Calculated properties

We ran r²SCAN+rVV10 on MoF6 adsorbed on a full inhibitor layer of acetylacetone (enol) (bound by Hacac → C5H7O2* + ½ H2; 3.4 per nm²), less one molecule per cell, on clean TiN(100) surface (in-plane cell area 1.78 nm²) and found that its shortest distance from the molecule's F to the surface's Ti is 1.96 Å, its height of the precursor's Mo above the undisturbed layer's top heavy atom is -1.0 Å and its net Bader charge of the adsorbed molecule is -1.65 e.